Simulation summary

* Y6Sc2CN [P4/mmm]: r2SCAN volume per atom 24.6 Å3/atom
* LiFeI4 [P2/m], magnetic moments reversed on every other (100) plane: vdW-DF-cx (remark: doubtful: a label or description may not fit the structure that was computed) maximum spin magnetic moment on a single atom 3.465 μB
* TaRhAl5 [P4/mmm]: r2SCAN C33 255.7 GPa, C44 80.39 GPa, Poisson's ratio (Hill) 0.278, longitudinal sound velocity vl (polycrystalline) 6.191 km s⁻¹, transverse wave speed cT in a polycrystalline solid 3.435 km s⁻¹, Debye temperature from elastic constants 451.9 K
* Au2CdSiS4 [I-42m]: PET-MAD-S 1.6 (machine-learned potential) E_form -0.39 eV per atom